Calculated properties

compound  symmetry  case  theory  result
RbMgBiCl₆  P312  neutral Arᵢ, 27-atom host supercell, chemical potentials taken from the elemental phases  GGA-PBEsol  defect formation energy 0.44 eV
CaNi₃Si₂  P6/mmm  Ge_Si, 1 out of 12  r²SCAN  ΔE_sub 0.50 eV